| crystal | space group | system | method | remark | result |
|---|---|---|---|---|---|
| ordered W$_{0.5}$Mo$_{0.5}$ | Cmme | at 12 GPa | DFT (r2SCAN) | without LO-TO splitting | highest zone-center phonon frequency 276 cm-1 |
| wurtzite-derived magnesium germanium nitride | - | - | DFT (PBEsol) | - | volume 11.8 Å³/atom |